ilmenite zinc metastannate (0001) surface, Zn termination above 3 O, from the bulk band edges by r²SCAN → EA 4.82 eV
CuAuGa2O4 (space group P-6m2), (11-20) surface, ending in CuAuGa2O4 over CuAuGa2O4, from the bulk band edges by r²SCAN → EA 4.08 eV
KLi2(OH)3 (space group P21/m), (001) surface, ending in H over O, from the bulk band edges by r2SCAN+rVV10 → EA -0.37 eV
Ca3Mn2Si3O12 (space group I41/a), (110) surface, ending in half a plane of O over Mn4O4, from the bulk band edges by HSE06 → EA 3.72 eV
SrNi2(PO4)2·2H2O (space group C2/m), (20-1) surface, ending in half a plane of SrNi2 over 2 O, from the bulk band edges by HSE06 → EA 1.00 eV
ordered CuGaTe<sub>1.5</sub>Se<sub>0.5</sub> (110) surface (space group C2), Se termination above Ga, from the bulk band edges by r2SCAN+rVV10 → EA 4.33 eV
CsNa<sub>2</sub>BO<sub>3</sub> (011) surface (space group Pmmn), CsNa termination above O, from the bulk band edges by HSE06 → EA -1.56 eV
half-Heusler HfIrSb (331) surface, Hf termination above Ir, from the bulk band edges by HSE06 → EA 2.22 eV